Relaxed structures from a DFT study of In on Al's site near the interface of Al2O3 on As-terminated In0.5Ga0.5As(001)

They can include metastable forms and reference structures, such as a clean host or a free molecule. Learned potentials proposed many of the starting structures, and made any amorphous part.

A periodic cell (Al57As56Ga24H4In25O81), relaxed in r2SCAN:
247
Lattice="11.849 0 0 0 11.7451 0 -0.5169 -0.4714 31.2563" pbc="T T T"
As 0.918 0.728 0.224
As 4.137 4.708 0.21
As 7.959 2.082 0.253
As 8.112 7.737 0.26
As 10.638 4.824 0.403
H 5.244 5.73 0.42
As 0.662 6.491 0.502
As 3.461 9.346 0.644
As 9.597 9.696 0.641
In 11.795 2.748 1.562
In 5.786 8.715 1.557
Ga 2.639 11.462 1.605
Ga 8.521 0.001 1.742
In 5.716 2.931 1.681
Ga 2.615 5.706 1.902
Ga 8.996 5.93 1.857
In 11.685 8.601 1.883
As 4.098 1.296 3.002
As 10.079 1.378 3.106
As 7.378 4.408 3.105
As 4.176 7.181 3.175
As 7.248 10.17 3.201
As 1.411 4.103 3.291
As 1.385 10.123 3.3
As 10.127 7.277 3.508
Ga 8.679 2.821 4.565
In 5.646 11.656 4.629
Ga 2.841 2.71 4.664
In 5.702 5.705 4.681
Ga 2.798 8.627 4.663
In 11.577 11.608 4.66
In 11.71 5.632 4.765
Ga 8.642 8.743 4.753
As 1.414 1.28 6.108
As 7.312 1.353 6.063
As 4.159 4.188 6.149
As 10.011 4.218 6.141
As 7.273 7.22 6.139
As 4.116 10.139 6.123
As 1.444 7.173 6.151
As 10.027 10.169 6.188
Ga 8.656 -0.099 7.58
In 5.753 2.757 7.63
In 11.664 2.761 7.571
Ga 2.781 5.685 7.579
Ga 8.655 5.742 7.571
In 11.653 8.643 7.596
In 5.704 8.688 7.621
Ga 2.749 11.569 7.599
As 10.049 1.317 9.038
As 1.394 4.251 9.037
As 4.12 7.159 9.038
As 4.128 1.282 9.069
As 7.314 4.287 9.067
As 10.019 7.19 9.051
As 1.395 10.113 9.072
As 7.316 10.169 9.056
In 11.641 -0.147 10.519
Ga 2.76 2.78 10.489
Ga 8.709 2.812 10.473
In 11.594 5.68 10.498
Ga 2.753 8.598 10.5
Ga 8.669 8.693 10.52
In 5.737 -0.152 10.573
In 5.681 5.719 10.552
As 1.343 7.14 11.938
As 1.365 1.375 11.959
As 7.351 1.402 11.962
As 4.106 4.205 12.012
As 10.057 4.184 12.01
As 7.287 7.209 11.978
As 4.155 10.034 11.95
As 10.051 10.15 11.995
Ga 2.775 -0.167 13.258
Ga 8.754 -0.004 13.416
Ga 2.626 5.62 13.408
Ga 8.631 5.677 13.361
In -0.205 8.63 13.428
In 5.781 2.814 13.516
In -0.189 2.776 13.579
In 5.722 8.625 13.553
As 1.376 10.245 14.735
As 4.123 1.228 14.753
As 3.947 7.066 14.836
As 9.984 7.091 14.797
As 7.396 10.301 14.81
As 7.317 4.369 15.024
As 10.101 1.326 15.117
As 1.371 4.224 15.117
Ga 2.791 8.832 16.143
Ga 8.85 8.815 16.14
In 5.618 -0.199 16.349
Ga 2.758 2.475 16.388
Ga 8.689 2.895 16.484
In 5.417 5.597 16.464
In 11.507 5.759 16.471
In -0.104 -0.244 16.569
As 6.502 7.954 17.063
As 0.716 7.975 17.441
As 4.528 3.473 17.738
As 4.58 9.555 17.708
H 8.409 0.301 17.774
As 2.107 0.527 17.762
As 7.304 1.34 17.811
As 10.594 9.459 17.843
As 9.998 4.471 18.232
H 1.052 7.722 18.898
Al 3.018 3.983 19.442
In 6.9 7.904 19.511
O 9.672 -0.189 19.744
O 1.421 4.705 19.764
O 6.905 5.702 19.823
Al -0.144 3.779 19.872
O 0.036 1.997 19.959
Al 8.671 5.666 20
Al 1.597 1.074 20.06
O 6.952 9.871 20.082
Al 7.49 1.809 20.247
O 4.597 0.403 20.325
O 8.997 7.406 20.33
Al 10.445 1.105 20.516
O 9.166 2.385 20.541
Al 8.393 10.768 20.541
O 2.769 2.503 20.581
O 3.84 5.166 20.571
O 6.104 2.84 20.74
Al 4.506 2.013 20.78
Al 5.725 10.956 20.774
Al 5.508 5.749 20.898
O 7.229 0.274 21.115
Al 2.154 5.868 21.058
O 5.409 7.494 21.118
O 1.181 -0.086 21.284
O 2.639 7.55 21.423
O 11.178 3.883 21.607
O 0.399 6.42 21.621
Al 9.901 8.231 21.629
O 8.777 4.97 21.652
O -0.268 8.93 21.841
O 9.155 9.865 21.861
Al 4.156 8.342 22.029
Al 9.367 3.345 22.055
O 4.782 10.074 22.057
O 10.535 0.779 22.288
Al 1.102 7.886 22.401
Al 0.684 10.437 22.371
O 4.405 2.689 22.515
Al 6.192 3.361 22.494
O 2.005 4.8 22.527
O 6.26 5.156 22.451
Al 0.198 5.02 22.647
O 7.815 2.591 22.676
Al 2.735 3.256 22.834
Al 7.942 5.924 22.937
O 9.295 7.197 22.989
O 1.967 9.435 23.045
Al 9.748 10.819 23.234
O 1.266 2.449 23.346
Al 11.438 1.867 23.36
Al 4.807 10.997 23.627
O 10.131 3.026 23.707
O 4.112 7.749 23.743
O 5.907 0.77 23.761
O 11.43 10.743 23.822
O 8.502 0.03 24.017
Al 7.503 1.483 24.014
O 1.243 7.343 24.107
O 3.553 0.538 24.153
O 6.115 3.177 24.335
O -0.386 5.2 24.338
O 7.109 7.088 24.251
O 8.331 4.883 24.411
O 6.159 10.038 24.407
Al 4.658 1.96 24.466
O 9.081 9.458 24.537
Al 8.829 7.735 24.628
Al 2.6 8.598 24.58
O 3.246 3.321 24.659
Al 5.412 7.211 24.799
Al 9.975 4.325 24.927
O 3.79 9.99 24.882
O -0.017 1.403 25.037
Al 7.744 10.47 24.99
Al 6.693 4.653 25.121
Al 1.533 2.391 25.251
O 5.13 5.508 25.293
Al 0.828 6.127 25.334
Al -0.121 -0.288 25.409
Al 3.038 -0.283 25.704
O 7.92 1.673 25.812
Al 3.624 4.642 25.841
O 1.373 10.745 25.944
O 2.481 5.911 25.955
O 9.597 6.985 25.963
Al 5.347 9.866 26.025
O 2.474 1.31 26.32
O 4.961 1.978 26.287
O 0.987 3.681 26.274
O 5.351 8.109 26.337
O 2.26 8.447 26.34
O 10.328 0.039 26.494
O 9.875 3.471 26.469
Al 9.551 1.677 26.608
O 7.142 10.271 26.625
Al 6.581 2.339 26.773
O 6.835 4.103 26.766
O 0.312 6.726 26.927
O 4.439 11.126 26.908
Al 10.597 7.564 27.261
O 11.164 9.26 27.279
Al 1.157 9.561 27.356
O 3.534 3.867 27.474
Al 2.163 6.989 27.495
Al 3.524 2.047 27.565
Al 1.121 3.663 28.007
Al 10.647 10.834 28.008
Al 5.227 7.627 28.065
Al 9.712 3.712 28.323
O 3.856 6.533 28.261
Al 7.718 10.021 28.288
O 9.403 1.933 28.383
O 6.923 2.025 28.439
Al 6.775 4.854 28.359
O 6.611 6.589 28.434
O 8.435 8.466 28.38
O 0.491 11.139 28.381
O 1.877 2.143 28.651
O 11.371 4.111 28.707
O 1.701 5.307 28.714
O 1.788 8.452 28.678
O 9.075 11.119 28.747
Al 4.774 11.227 28.674
O 8.482 4.918 28.773
O 10.357 6.763 28.849
O 4.722 9.164 28.804
O 4.478 1.346 28.927
Al 3.639 4.9 28.996
O 6.569 11.173 29.04
Al 8.458 6.861 29.109
Al 8.025 0.813 29.223
O 5.448 4.106 29.235
O 2.996 11.046 29.207
Al 1.571 0.466 29.367
Al -0.066 5.745 29.354
Al 3.075 9.281 29.6
Al 5.698 2.364 29.716
H 9.512 9.421 30.471

A periodic cell (Al57As56Ga24H4In25O81, charge +1, net moment 1 μB), relaxed in r2SCAN:
247
Lattice="11.849 0 0 0 11.7451 0 -0.5169 -0.4714 31.2563" pbc="T T T"
As 0.907 0.716 0.228
As 4.13 4.708 0.218
As 7.961 2.08 0.264
As 8.107 7.735 0.263
As 10.627 4.808 0.405
H 5.239 5.725 0.437
As 0.648 6.477 0.512
As 3.455 9.331 0.638
As 9.594 9.691 0.646
In 11.788 2.736 1.566
In 5.782 8.709 1.554
Ga 2.632 11.445 1.601
Ga 8.516 -0.008 1.749
In 5.711 2.916 1.681
Ga 2.607 5.698 1.911
Ga 8.989 5.917 1.857
In 11.678 8.589 1.885
As 4.093 1.279 2.999
As 10.076 1.365 3.114
As 7.374 4.393 3.106
As 4.174 7.174 3.18
As 7.246 10.153 3.208
As 1.407 4.089 3.297
As 1.382 10.108 3.299
As 10.124 7.26 3.508
Ga 8.676 2.808 4.565
In 5.641 11.642 4.627
Ga 2.841 2.691 4.66
In 5.702 5.69 4.676
Ga 2.794 8.617 4.664
In 11.575 11.589 4.657
In 11.705 5.618 4.765
Ga 8.642 8.722 4.753
As 1.42 1.255 6.108
As 7.312 1.333 6.065
As 4.165 4.167 6.146
As 10.012 4.199 6.147
As 7.286 7.186 6.141
As 4.109 10.13 6.129
As 1.445 7.156 6.152
As 10.032 10.144 6.189
In 5.758 2.739 7.629
In 11.671 2.736 7.557
Ga 2.79 5.665 7.564
Ga 8.664 5.713 7.585
In 11.656 8.621 7.597
In 5.71 8.665 7.59
Ga 2.746 11.556 7.615
Ga 8.658 11.621 7.567
As 10.06 1.285 9.025
As 1.406 4.226 9.021
As 4.146 7.131 9.018
As 7.316 10.136 9.037
As 4.134 1.276 9.087
As 7.326 4.246 9.089
As 10.031 7.166 9.07
As 1.397 10.084 9.091
Ga 2.767 2.787 10.495
Ga 8.73 2.756 10.475
In 11.62 5.642 10.49
In 5.696 5.702 10.547
Ga 2.793 8.567 10.475
Ga 8.654 8.667 10.507
In 11.625 11.567 10.524
In 5.743 11.554 10.552
As 1.372 1.353 11.938
As 1.416 7.084 11.914
As 7.382 1.315 11.968
As 10.073 4.147 11.998
As 4.117 4.22 12.039
As 7.291 7.187 11.994
As 4.175 10 11.951
As 10.006 10.126 12.004
Ga 2.786 -0.182 13.221
Ga 8.651 5.643 13.342
In -0.186 8.575 13.291
In 5.811 2.774 13.442
Ga 8.717 -0.083 13.505
Ga 2.682 5.647 13.486
In -0.177 2.739 13.555
In 5.741 8.613 13.571
As 1.322 10.212 14.616
As 4.218 1.145 14.695
As 10.131 7.004 14.706
As 7.342 4.29 14.964
As 3.968 7.167 14.964
As 7.398 10.166 14.985
As 10.101 1.321 15.135
As 1.406 4.148 15.12
Ga 9.063 8.662 16.128
Ga 2.671 8.932 16.167
Ga 2.897 2.435 16.271
In 5.434 5.504 16.383
In -0.162 11.374 16.444
In 5.603 11.495 16.446
Ga 8.687 2.886 16.519
In 11.541 5.677 16.476
As 7.083 7.478 17.012
As 0.724 7.909 17.439
As 2.042 0.494 17.741
As 4.537 3.459 17.734
H 8.402 0.315 17.815
As 7.291 1.347 17.844
As 10.654 9.409 17.873
As 3.686 10.362 17.895
As 9.97 4.481 18.235
H 1.139 7.71 18.882
Al 3.001 4.022 19.407
In 6.817 7.978 19.446
O 9.675 -0.186 19.736
O 1.399 4.728 19.739
O 6.857 5.757 19.804
O 0.05 1.992 19.885
Al -0.154 3.784 19.861
Al 8.623 5.726 19.983
O 6.89 9.944 19.991
Al 1.615 1.077 20.077
Al 7.474 1.841 20.288
O 8.953 7.456 20.316
O 4.572 0.448 20.364
O 2.761 2.503 20.441
Al 10.445 1.12 20.498
O 9.164 2.4 20.532
O 3.812 5.202 20.533
Al 8.368 10.788 20.511
O 6.074 2.871 20.742
Al 4.471 2.063 20.791
Al 5.706 11.009 20.801
Al 5.472 5.805 20.882
Al 2.124 5.894 21.038
O 5.345 7.56 21.049
O 7.224 0.29 21.13
O 1.186 -0.074 21.285
O 2.605 7.574 21.407
O 11.179 3.88 21.597
O 8.754 5 21.627
O 0.367 6.438 21.606
Al 9.87 8.255 21.618
O -0.297 8.955 21.833
O 9.11 9.884 21.842
Al 9.351 3.375 22.041
Al 4.109 8.387 22.02
O 4.77 10.107 22.063
O 10.553 0.818 22.267
O 6.228 5.208 22.429
Al 1.072 7.906 22.391
Al 0.661 10.456 22.37
O 4.343 2.766 22.496
Al 6.157 3.411 22.489
O 1.987 4.845 22.52
O 7.786 2.626 22.649
Al 0.175 5.043 22.641
Al 7.92 5.954 22.927
Al 2.726 3.349 22.955
O 9.28 7.219 22.98
O 1.954 9.454 23.028
Al 9.716 10.818 23.229
Al 11.423 1.908 23.359
O 1.254 2.505 23.379
Al 4.786 11.034 23.633
O 5.883 0.819 23.73
O 10.105 3.06 23.698
O 4.096 7.773 23.726
O 11.401 10.757 23.811
O 8.486 0.06 24.001
Al 7.486 1.514 23.995
O 1.219 7.37 24.097
O 3.539 0.574 24.168
O 7.09 7.127 24.231
O 6.086 3.217 24.32
O -0.402 5.221 24.334
O 8.303 4.911 24.402
O 6.142 10.094 24.413
Al 4.65 1.985 24.492
O 9.056 9.486 24.521
Al 8.81 7.76 24.62
Al 2.58 8.623 24.575
O 3.248 3.36 24.707
Al 5.395 7.24 24.79
Al 9.951 4.356 24.928
O 3.77 10.015 24.875
O -0.044 1.414 25.029
Al 7.732 10.508 24.997
Al 6.676 4.674 25.133
Al 1.493 2.398 25.289
O 5.12 5.542 25.304
Al 0.8 6.165 25.332
Al -0.151 -0.279 25.401
Al 3.019 -0.264 25.712
O 7.897 1.696 25.799
Al 3.62 4.684 25.881
O 1.35 10.764 25.93
O 2.45 5.928 25.954
O 9.583 7.008 25.952
Al 5.334 9.892 26.028
O 2.459 1.327 26.337
O 4.955 1.995 26.299
O 0.955 3.688 26.301
O 5.335 8.134 26.328
O 2.241 8.466 26.334
O 10.301 0.054 26.488
O 9.851 3.494 26.464
Al 9.532 1.698 26.602
O 7.134 10.287 26.628
Al 6.573 2.352 26.79
O 6.819 4.116 26.772
O 0.287 6.756 26.925
O 4.421 11.145 26.911
Al 10.568 7.59 27.267
O 11.145 9.285 27.273
Al 1.138 9.58 27.351
O 3.522 3.886 27.494
Al 2.138 7.009 27.498
Al 3.509 2.066 27.584
Al 1.102 3.678 28.03
Al 10.635 10.857 28.008
Al 5.21 7.644 28.057
Al 9.696 3.727 28.325
O 3.839 6.547 28.25
Al 7.711 10.031 28.291
O 9.39 1.947 28.375
Al 6.761 4.874 28.366
O 6.596 6.61 28.429
O 8.437 8.475 28.367
O 0.481 11.162 28.372
O 6.914 2.04 28.452
O 1.867 2.16 28.668
O 11.351 4.127 28.718
O 1.682 5.33 28.721
O 1.771 8.473 28.673
Al 4.762 11.241 28.679
O 8.469 4.936 28.773
O 4.708 9.18 28.797
O 9.065 11.13 28.753
O 4.47 1.36 28.935
O 10.344 6.78 28.854
Al 3.624 4.923 29.014
O 6.559 11.183 29.04
Al 8.447 6.875 29.113
Al 8.014 0.821 29.23
O 5.44 4.124 29.245
O 2.985 11.061 29.214
Al 1.558 0.477 29.375
Al -0.084 5.762 29.364
Al 3.062 9.295 29.598
Al 5.687 2.381 29.73
H 9.51 9.42 30.476

A periodic cell (Al57As56Ga24H4In25O81, charge +2), relaxed in r2SCAN:
247
Lattice="11.849 0 0 0 11.7451 0 -0.5169 -0.4714 31.2563" pbc="T T T"
As 7.957 2.091 0.223
As 4.116 4.717 0.181
As 0.584 6.518 0.226
As 8.277 7.794 0.197
As 0.912 0.708 0.276
As 10.61 4.811 0.296
H 5.201 5.76 0.4
As 9.704 9.789 0.604
As 3.724 9.503 0.939
In 6.191 8.887 1.409
In 11.807 2.816 1.542
In 5.683 2.965 1.595
Ga 8.573 0.085 1.723
Ga 2.444 5.765 1.667
Ga 9.068 5.935 1.822
In 11.73 8.563 1.786
Ga 2.538 11.613 1.846
As 3.854 7.603 2.655
As 4.121 1.392 3.034
As 7.359 4.474 2.98
As 10.062 1.512 3.081
As 1.407 4.226 3.232
As 7.347 10.294 3.242
As 1.231 10.188 3.321
As 10.152 7.329 3.457
In 5.644 -0.025 4.645
Ga 2.836 2.846 4.621
Ga 8.646 2.923 4.56
In 5.854 5.82 4.625
Ga 2.696 8.763 4.632
In 11.508 0.03 4.685
Ga 8.731 8.833 4.74
In 11.701 5.696 4.758
As 7.296 1.447 6.039
As 4.155 4.397 6.022
As 1.426 1.401 6.064
As 9.991 4.296 6.12
As 1.433 7.256 6.115
As 7.295 7.371 6.109
As 4.081 10.208 6.08
As 10.042 10.267 6.201
Ga 2.736 -0.074 7.579
Ga 8.63 -0.017 7.581
In 11.65 2.837 7.564
In 5.737 2.907 7.568
Ga 2.777 5.808 7.566
Ga 8.648 5.814 7.57
In 11.665 8.731 7.605
In 5.665 8.782 7.61
As 4.119 1.414 9.008
As 10.039 1.385 9.013
As 1.391 4.346 8.985
As 4.122 7.239 9.027
As 10.007 7.274 9.027
As 7.281 10.25 9.026
As 7.299 4.374 9.051
As 1.398 10.208 9.058
In 5.708 -0.053 10.542
In 11.609 -0.089 10.52
Ga 2.746 2.889 10.472
Ga 8.697 2.868 10.457
In 11.587 5.748 10.483
Ga 2.748 8.68 10.494
Ga 8.622 8.757 10.506
In 5.673 5.8 10.566
As 1.348 1.458 11.903
As 7.338 1.46 11.937
As 1.345 7.202 11.912
As 4.148 10.112 11.925
As 10.049 4.24 11.976
As 4.085 4.303 12.014
As 7.27 7.278 11.992
As 9.989 10.209 11.965
Ga 2.742 -0.088 13.208
Ga 8.687 0.024 13.436
Ga 8.62 5.71 13.358
In 11.561 8.638 13.358
In 5.768 2.88 13.482
Ga 2.64 5.738 13.459
In -0.197 2.829 13.555
In 5.693 8.702 13.581
As 1.282 10.287 14.591
As 4.175 1.222 14.684
As 10.014 7.074 14.783
As 3.948 7.175 14.934
As 7.411 10.284 14.872
As 7.318 4.373 15
As 10.088 1.372 15.089
As 1.389 4.231 15.103
Ga 2.656 8.968 16.099
Ga 8.81 8.649 16.236
Ga 2.875 2.504 16.284
In 5.592 -0.247 16.371
In -0.209 11.407 16.448
Ga 8.677 2.906 16.492
In 5.541 5.68 16.518
In 11.51 5.727 16.482
As 6.521 8.052 17.017
As 0.688 7.971 17.396
As 2.019 0.53 17.729
As 4.532 3.525 17.727
H 8.398 0.312 17.754
As 7.285 1.343 17.798
As 10.583 9.433 17.847
As 3.686 10.391 17.825
As 9.998 4.444 18.243
H 1.123 7.774 18.834
Al 3.012 3.988 19.441
In 6.846 7.887 19.455
O 9.633 -0.222 19.735
O 1.405 4.681 19.796
O 6.879 5.69 19.846
O 0.051 1.938 19.93
Al -0.147 3.734 19.892
Al 8.649 5.656 19.994
Al 1.625 1.028 20.095
O 6.886 9.849 20.089
Al 7.483 1.782 20.236
O 8.989 7.385 20.311
O 4.554 0.382 20.378
Al 10.434 1.061 20.495
O 9.166 2.346 20.546
O 2.766 2.473 20.531
Al 8.35 10.729 20.527
O 3.821 5.138 20.603
O 6.095 2.815 20.747
Al 4.495 2.004 20.782
Al 5.693 10.94 20.813
Al 5.487 5.74 20.921
O 7.208 0.253 21.118
Al 2.128 5.832 21.099
O 5.364 7.478 21.134
O 1.208 -0.134 21.306
O 2.595 7.508 21.482
O 11.192 3.808 21.639
O 8.774 4.932 21.645
Al 9.881 8.199 21.611
O 0.366 6.363 21.696
O 9.133 9.832 21.846
O -0.282 8.888 21.853
Al 9.36 3.308 22.054
Al 4.114 8.308 22.063
O 4.742 10.04 22.083
O 10.545 0.722 22.272
Al 0.684 10.384 22.375
O 4.386 2.658 22.523
Al 6.18 3.33 22.498
O 6.248 5.127 22.475
Al 1.057 7.834 22.467
O 2.005 4.775 22.578
O 7.804 2.567 22.683
Al 0.194 4.952 22.704
Al 2.737 3.24 22.883
Al 7.934 5.879 22.931
O 9.26 7.164 22.972
O 1.948 9.385 23.092
Al 9.752 10.797 23.195
Al 11.442 1.825 23.342
O 1.269 2.416 23.354
Al 4.779 10.952 23.642
O 10.122 2.969 23.715
O 5.898 0.72 23.76
O 4.076 7.712 23.789
O 11.418 10.682 23.821
O 8.495 -0.019 23.995
Al 7.503 1.432 23.992
O 3.539 0.482 24.192
O 1.155 7.345 24.212
O 6.091 3.137 24.348
O 7.095 7.032 24.298
O 8.319 4.841 24.415
O -0.394 5.139 24.404
O 6.128 9.986 24.419
Al 4.655 1.902 24.47
O 9.068 9.416 24.543
Al 8.828 7.695 24.61
Al 2.565 8.559 24.63
O 3.241 3.258 24.69
Al 5.394 7.183 24.824
Al 9.949 4.264 24.932
O 3.773 9.939 24.931
O -0.005 1.327 25.01
Al 7.727 10.426 24.959
Al 6.662 4.634 25.105
Al 1.531 2.312 25.265
O 5.088 5.48 25.315
Al -0.117 -0.357 25.398
Al 0.727 6.132 25.442
Al 3.018 -0.35 25.742
O 7.942 1.626 25.789
Al 3.583 4.601 25.847
O 9.678 6.969 25.913
O 2.403 5.845 25.999
Al 5.334 9.832 26.044
O 1.356 10.661 25.982
O 4.975 1.849 26.288
O 0.992 3.561 26.328
O 2.463 1.232 26.359
O 5.349 8.08 26.383
O 2.246 8.369 26.416
O 10.38 0.018 26.533
O 9.86 3.426 26.48
Al 9.563 1.638 26.602
O 7.137 10.267 26.613
Al 6.59 2.283 26.727
O 6.807 4.054 26.75
O 4.373 10.995 27.018
O 0.262 6.643 27.163
Al 10.358 7.683 27.341
O 11.184 9.254 27.353
Al 1.171 9.491 27.423
O 3.587 3.777 27.457
Al 2.214 6.91 27.54
Al 3.56 1.961 27.557
Al 10.722 10.854 28.05
Al 1.131 3.542 28.05
Al 5.23 7.566 28.09
O 8.556 8.389 28.182
Al 7.78 9.966 28.231
Al 9.714 3.664 28.331
Al 6.764 4.792 28.341
O 3.889 6.448 28.268
O 6.929 1.922 28.39
O 9.42 1.878 28.393
O 6.632 6.547 28.449
O 0.582 11.075 28.463
O 1.928 2.058 28.718
O -0.472 4.091 28.665
O 1.772 5.192 28.69
O 8.459 4.851 28.762
O 10.254 6.718 28.841
O 1.825 8.369 28.777
Al 4.793 11.123 28.762
O 9.112 11.061 28.752
O 4.487 1.246 28.945
Al 3.649 4.801 28.971
Al -0.032 5.819 28.954
O 4.729 9.029 28.959
Al 8.434 6.794 29.054
O 6.605 11.045 29.068
Al 8.053 0.758 29.203
O 5.465 4.027 29.238
Al 1.651 0.397 29.465
O 3.072 10.924 29.485
Al 5.726 2.283 29.669
Al 3.098 9.136 29.728
H 9.598 9.508 30.428

A periodic cell (Al57As56Ga24H4In25O81, charge -2), relaxed in r2SCAN:
247
Lattice="11.849 0 0 0 11.7451 0 -0.5169 -0.4714 31.2563" pbc="T T T"
As 7.967 2.184 0.116
As 0.929 0.762 0.249
As 4.171 4.751 0.166
As 10.633 4.83 0.316
As 0.648 6.511 0.307
As 8.117 7.801 0.252
H 5.26 5.789 0.392
As 9.632 9.739 0.625
As 3.47 9.392 0.676
In 11.789 2.796 1.551
In 5.75 2.956 1.597
In 5.793 8.749 1.583
Ga 2.646 11.5 1.64
Ga 8.539 0.051 1.683
Ga 2.582 5.755 1.793
Ga 9.033 5.927 1.818
In 11.744 8.562 1.808
As 4.142 1.326 2.991
As 10.08 1.403 3.093
As 7.397 4.41 3.082
As 4.171 7.175 3.154
As 7.289 10.2 3.194
As 1.435 4.148 3.256
As 1.378 10.113 3.292
As 10.162 7.285 3.468
Ga 2.859 2.732 4.639
Ga 8.686 2.825 4.571
In 11.572 11.6 4.65
In 5.666 11.66 4.632
In 5.713 5.696 4.66
Ga 2.809 8.623 4.661
Ga 8.674 8.729 4.745
In 11.726 5.639 4.76
As 1.439 1.271 6.088
As 7.34 1.337 6.083
As 10.046 4.199 6.149
As 7.313 7.181 6.135
As 4.14 10.125 6.129
As 4.19 4.172 6.154
As 1.471 7.158 6.166
As 10.056 10.142 6.199
In 11.695 2.73 7.591
Ga 2.814 5.66 7.599
Ga 8.693 5.699 7.61
In 5.737 8.648 7.617
In 11.684 8.618 7.632
Ga 2.764 11.554 7.616
Ga 8.682 11.607 7.603
In 5.774 2.732 7.659
As 4.16 1.243 9.103
As 10.095 1.26 9.06
As 1.44 4.208 9.06
As 7.359 4.223 9.114
As 4.173 7.117 9.059
As 10.072 7.139 9.096
As 1.428 10.085 9.114
As 7.354 10.106 9.069
Ga 2.795 2.741 10.548
Ga 8.749 2.713 10.539
Ga 2.82 8.567 10.538
In 11.67 5.633 10.565
In 5.727 5.666 10.599
Ga 8.7 8.628 10.569
In 5.765 11.513 10.596
In 11.651 11.539 10.598
As 7.407 1.24 12.018
As 1.421 1.299 12.009
As 10.114 4.11 12.03
As 1.459 7.091 11.988
As 7.324 7.149 12.035
As 4.22 9.968 12.023
As 4.171 4.147 12.072
As 10.059 10.065 12.074
Ga 8.686 5.592 13.403
Ga 2.836 11.514 13.352
In 5.82 2.657 13.535
Ga 2.77 5.621 13.521
In -0.126 8.563 13.462
Ga 8.712 -0.195 13.603
In -0.15 2.69 13.625
In 5.786 8.561 13.667
As 10.097 6.996 14.785
As 1.435 10.161 14.796
As 4.187 1.133 14.867
As 7.385 4.186 14.977
As 10.119 1.222 15.135
As 1.437 4.196 15.089
As 4.093 7.042 15.051
As 7.383 10.091 15.121
Ga 8.937 8.515 16.333
Ga 2.755 8.738 16.312
Ga 2.802 2.531 16.396
Ga 8.769 2.798 16.543
In 5.707 5.528 16.535
In 11.513 5.593 16.496
In -0.093 11.417 16.589
In 5.526 11.388 16.615
As 0.716 7.809 17.48
As 2.026 0.688 17.747
As 7.536 6.971 17.71
H 8.378 0.238 17.836
As 4.539 3.489 17.827
As 7.29 1.293 17.861
As 10.699 9.381 17.897
As 3.86 9.946 18.122
As 10.028 4.317 18.218
H 1.107 7.594 18.926
In 5.75 8.351 18.926
Al 3.023 4.096 19.495
O 9.624 11.439 19.732
O 1.39 4.732 19.806
Al 8.664 5.989 19.769
Al -0.137 3.699 19.886
O 0.032 1.91 19.992
O 6.779 9.9 19.969
Al 1.633 1.09 20.099
O 9.665 7.335 20.157
O 4.605 0.518 20.289
Al 7.493 1.773 20.313
Al 10.436 0.977 20.498
O 9.194 2.258 20.544
Al 8.292 10.658 20.484
O 3.826 5.278 20.633
Al 4.538 2.136 20.706
O 2.752 2.588 20.668
O 6.157 2.9 20.748
O 7.105 6.289 20.687
Al 5.657 11.016 20.793
Al 2.064 5.911 21.108
Al 5.411 6.071 21.137
O 5.015 7.749 21.111
O 7.212 0.225 21.162
O 1.273 -0.106 21.302
O 8.896 4.848 21.351
O 2.425 7.6 21.448
O 11.249 3.761 21.644
Al 9.926 8.209 21.57
O 0.296 6.388 21.757
O 9.085 9.804 21.819
O -0.302 8.984 21.901
Al 9.382 3.311 21.983
Al 3.819 8.569 22.101
O 4.638 10.24 22.081
O 10.591 0.673 22.269
Al 7.923 5.872 22.376
Al 0.671 10.462 22.381
O 4.429 2.718 22.509
Al 6.182 3.379 22.524
Al 0.964 7.875 22.483
O 7.801 2.577 22.642
O 2.003 4.823 22.557
O 6.143 5.181 22.629
Al 2.724 3.245 22.73
Al 0.194 4.941 22.703
O 9.048 7.219 22.843
O 2.001 9.454 23.02
Al 9.72 10.676 23.223
Al 11.435 1.875 23.275
O 1.257 2.464 23.29
Al 4.755 11.095 23.643
O 10.101 2.992 23.672
O 5.897 0.822 23.791
O 3.946 7.831 23.792
Al 7.546 1.425 23.95
O 11.399 10.67 23.86
O 8.492 -0.061 23.997
O 8.348 4.993 24.125
O 3.526 0.626 24.178
O 1.042 7.51 24.24
Al 4.647 2.058 24.449
O 6.114 3.273 24.377
O 11.427 5.207 24.371
O 6.068 10.049 24.384
O 8.978 9.317 24.487
O 3.18 3.34 24.619
O 6.927 6.978 24.609
Al 8.678 7.554 24.56
Al 2.495 8.687 24.643
Al 9.871 4.368 24.81
Al 6.63 5.013 24.839
Al 5.202 7.274 24.886
O 3.716 10.073 24.91
Al 7.688 10.379 24.925
O -0.003 1.405 24.957
Al 1.528 2.413 25.199
O 4.901 5.565 25.25
Al -0.144 -0.26 25.38
Al 0.629 6.252 25.437
Al 3.002 -0.205 25.722
O 7.95 1.751 25.701
Al 3.453 4.691 25.786
O 9.651 6.995 25.89
O 2.304 5.969 25.989
Al 5.284 9.94 26.018
O 1.343 10.787 25.959
O 2.439 1.36 26.347
O 4.943 2.075 26.262
O 0.971 3.66 26.268
O 9.816 3.568 26.389
O 5.177 8.213 26.394
O 2.188 8.494 26.398
O 10.332 0.13 26.471
Al 9.55 1.771 26.519
Al 6.589 2.611 26.491
O 6.853 4.38 26.549
O 7.101 10.274 26.577
O 4.405 11.2 26.923
O 0.195 6.772 27.158
Al 10.329 7.757 27.315
O 11.124 9.364 27.294
O 3.474 3.924 27.436
Al 1.115 9.625 27.397
Al 3.544 2.114 27.522
Al 2.15 7.05 27.534
Al 1.117 3.69 27.992
Al 10.651 10.964 27.992
Al 5.171 7.734 28.105
O 6.932 2.18 28.201
Al 9.677 3.81 28.233
Al 6.753 5 28.181
O 8.537 8.513 28.215
Al 7.74 10.083 28.209
O 9.415 2.013 28.306
O 3.831 6.612 28.28
O 6.595 6.737 28.43
O 0.491 11.218 28.405
O 11.34 4.223 28.599
Al 4.775 -0.425 28.671
O 1.873 2.205 28.687
O 8.43 4.998 28.704
O 1.725 5.341 28.683
O 1.778 8.543 28.731
O 9.06 11.198 28.695
O 4.501 1.436 28.898
Al 3.631 4.948 28.944
O 10.237 6.855 28.877
O 4.716 9.263 28.873
Al 7.994 0.934 29.049
Al -0.07 5.925 29.005
O 6.586 11.258 28.952
O 5.453 4.225 29.099
Al 8.403 6.927 29.109
O 3.007 11.146 29.256
Al 1.575 0.547 29.388
Al 5.768 2.49 29.531
Al 3.064 9.384 29.644
H 9.522 9.47 30.445
